{"formula": "non-bridging O bonded to one Si, replaced by F, near the interface of a-SiO2 on single-layer MoS2", "case": "0.5 angstroms inside the SiO2 (amorphous) from interface 1", "xc": "r2SCAN+rVV10", "remark": "one site in one model; not checked against measurements", "passivation reaction energy (negative if exothermic) exchanging atoms with F2 molecules and O2 molecules (Fermi level at mid-gap of monolayer MoS2) [eV]": -3.13}